DFT results

Task: estimate the HSE06 result for an Y(Nb) center in A15 Nb3Au (1 in 24).
Answer: energy of substitution 0.21 eV

Q: What does PET-OMat-S (machine-learned potential) give for a Sc(Zr) center in monoclinic ZrGe2O6 (C2/c) (1 in 4)?
A: The energy of substitution is 1.95 eV.

Q: What does HSE06 give for a Nb(Ti) center (site 1 of 5) in tetragonal Ti5Ta3N4 (P4mm) (1 in 20)?
A: The energy of substitution is 0.26 eV.

Q: What does r2SCAN+D3(BJ) give for a Rh(As) center (6-fold site) in monoclinic As2Se3 (C2/m) (1 in 12)?
A: The energy of substitution is -1.14 eV.